[PET-OMat-S (machine-learned potential)] Pt3PdNi2Si6 (Pmm2): volume = 14 Å³/atom
[HSE06 hybrid DFT] Zr2Ni2In (Cmmm), (110) surface, 11.3 Å film: density of states within about 0.2 eV of the Fermi level = 0.569 states/eV per atom
[HSE06 hybrid DFT] Rh2NiInC (P4/mmm): density of states within about 0.4 eV of the Fermi level = 0.348 states/eV per atom
[GGA-PBEsol] LaNiIn (P-62m, #189): volume = 22 Å³/atom